β-Ga2O3 [C2/m], Ni on Ga's site, on the Ga site with 6 O neighbours at a mean 2.00 Å, net spin 1 μB at charge 0 and 2 μB at charge -1
functional: HISS
remark: a lower electronic state was found; the host also self-traps holes; such values missed their lab check
emission width at 0 K (hole capture at charge -1): 0.54 eV

4H-carborundum, platinum at an interstitial site, net spin 1 μB at charge +1 and 0 μB at charge 0
functional: HISS
remark: such values missed their lab check
emission width at 0 K (electron capture at charge +1): 0.44 eV
emission width at 0 K (hole capture at charge 0): 0.33 eV

zinc-blende Si<sub>0.5</sub>Ge<sub>0.5</sub>, platinum on the silicon site, an ordered alloy, net spin 2 μB at charge 0 and 1 μB at charge -1
functional: HSE06 hybrid DFT
remark: the same atoms are lower as another defect; the spin is unsure; such values missed their lab check
emission width at 0 K (electron capture at charge 0): 0.09 eV
emission width at 0 K (hole capture at charge -1): 0.10 eV

wurtzite GaN [P63mc], B on Ga's site next to a vacancy of Ga, net spin 2 μB at charge -1 and 1 μB at charge -2
functional: DD-r²SCAN
remark: such values missed their lab check
emission width at 0 K (electron capture at charge -1): 0.42 eV
emission width at 0 K (hole capture at charge -2): 0.38 eV

monoclinic hafnium(IV) oxide, tantalum at an interstitial site, net spin 0 μB at charge +5 and 1 μB at charge +4
functional: DD-r²SCAN
remark: the same atoms are lower as another defect; an unsure charge correction; the host also self-traps holes; such values missed their lab check
emission width at 0 K (hole capture at charge +4): 0.51 eV

corundum (aluminum(III) oxide), gold at an interstitial site, net spin 0 μB at charge +1 and 1 μB at charge 0, in a metastable form at charge +1
functional: HSE06 hybrid DFT
remark: one charge is never the lowest (negative U); such values missed their lab check
emission width at 0 K (electron capture at charge +1): 0.62 eV
emission width at 0 K (hole capture at charge 0): 0.61 eV

bixbyite diindium trioxide [Ia-3], molybdenum on the indium site, on the In site with 6 O neighbours at a mean 2.19 Å, net spin 1 μB at charge +2 and 2 μB at charge +1, in a metastable form at charge +2
functional: HSE06 hybrid DFT
remark: the host also self-traps holes; such values missed their lab check
emission width at 0 K (hole capture at charge +1): 0.52 eV

diamond cubic Si [Fd-3m], interstitial Co, net spin 2 μB at charge +1 and 1 μB at charge 0
functional: r2SCAN meta-GGA
remark: the spin is unsure; such values missed their lab check
emission width at 0 K (electron capture at charge +1): 0.08 eV
emission width at 0 K (hole capture at charge 0): 0.08 eV

wurtzite AlN [P63mc], Be on Al's site next to a vacancy of Al, net spin 2 μB at charge +2 and 1 μB at charge +1
functional: r2SCAN meta-GGA
remark: the same atoms are lower as another defect; such values missed their lab check
emission width at 0 K (electron capture at charge +2): 0.48 eV

alpha-quartz silicon(IV) oxide [P3<sub>2</sub>21], rhenium on the silicon site, net spin 2 μB at charge +1 and 1 μB at charge 0
functional: HSE06 hybrid DFT
remark: such values missed their lab check
emission width at 0 K (electron capture at charge +1): 0.58 eV
emission width at 0 K (hole capture at charge 0): 0.59 eV

beta-Si3N4 [P63/m], Si on N's site next to a vacancy of N, on the N site with 3 Si neighbours at a mean 1.73 Å and the N site with 3 Si neighbours at a mean 1.74 Å, net spin 0 μB at charge +2 and 1 μB at charge +1, in a metastable form at charge +2
functional: HISS
remark: such values missed their lab check
emission width at 0 K (electron capture at charge +2): 0.61 eV
emission width at 0 K (hole capture at charge +1): 0.58 eV

zinc-blende GaP [F-43m], W on Ga's site, net spin 2 μB at charge +1 and 1 μB at charge 0
functional: DD-r²SCAN
remark: such values missed their lab check
emission width at 0 K (electron capture at charge +1): 0.12 eV
emission width at 0 K (hole capture at charge 0): 0.12 eV

baddeleyite (zirconium(IV) oxide), silicon on the zirconium site, net spin 1 μB at charge -1 and 0 μB at charge -2
functional: r2SCAN meta-GGA
remark: a lower electronic state was found; one charge would lose its carrier to a band; the host also self-traps holes; such values missed their lab check
emission width at 0 K (hole capture at charge -2): 0.59 eV

HfZrO4 [Pc], Cu on Hf's site, net spin 1 μB at charge -2 and 0 μB at charge -3
functional: r2SCAN meta-GGA
remark: one vibration describes it poorly; the host also self-traps holes; such values missed their lab check
emission width at 0 K (hole capture at charge -3): 0.45 eV

diamond (carbon), substitutional arsenic, net spin 0 μB at charge +1 and 1 μB at charge 0
functional: r2SCAN meta-GGA
remark: depends on the cell's size; such values missed their lab check
emission width at 0 K (hole capture at charge 0): 0.16 eV